Simulation summary

HISS+SOC predicts that Hg2SeTe(100) surface (P-4m2) (15.7 Å thick) has an electron affinity of 4.72 eV.
TASK predicts that Al2Se3(110) surface (Imm2) (14.5 Å thick) has an electron affinity of 3.22 eV.
r²SCAN predicts that the (010) surface of Sc3NO3 (P21/m) (7.8 Å film) has an electron affinity of 2.79 eV.
GAM gives BaGeAs2(110) surface (I-42d) (15.8 Å thick) an electron affinity of 2.92 eV.